ordered KLiS0.5Se0.5 (space group P4mm, no. 99), neutral Va_Li, 24-atom supercell, referenced to the pure elements
functional: PET-OMat-S+D3(BJ) (machine-learned potential)
formation energy E_f: 2.9 eV

Sc2ZrZn (space group P4/mmm, no. 123), neutral Sc_Zr, 32-atom supercell, referenced to the pure elements
functional: LDA
remark: doubtful: it includes the strain energy of another functional's geometry
formation energy E_f: 0.1 eV